Simulation summary

Task: estimate the SevenNet-l3i5 (machine-learned potential) result for AsGa₄PSb₂ (R3m) (at 3 GPa) (remark: without LO-TO splitting).
Answer: highest-frequency Γ mode without LO–TO splitting 351 cm^-1

Q: What does DFT (PBEsol) give for As₂Ca (P2₁/m) (remark: doubtful: differences from other cells or methods may come from unequal k-meshes, smearings or other settings)?
A: The lowest optical phonon frequency at Γ (imaginary shown as negative) is 70.51 cm^-1.

Q: What does PBEsol+DMFT give for CoMo₃ (Immm) (under uniaxial strain of -0.5% in the [001] direction)?
A: The largest paramagnetic-state d-shell local moment at long times is 0.837 Bohr magnetons, the max. d-shell μ_inst is 1.760 Bohr magnetons and the quasi-particle mass in units of the bare band mass is 1.902.

Task: estimate the DFT (PBEsol) result for SnSi3S8 (P-4).
Answer: V/N 23.1 Å^3/atom